Computed values

C$_2$H$_6$ adsorbate on a bare m-ZrO$_2$(-111) slab (molecularly adsorbed at 0.75 per nm²) was studied in r2SCAN+rVV10, where its shortest bond from adsorbate H to surface Zr equals 2.66 Å, its largest change in C-H bond length on adsorption equals 0.007 Å and its largest change in C-C bond length on adsorption equals -0.003 Å.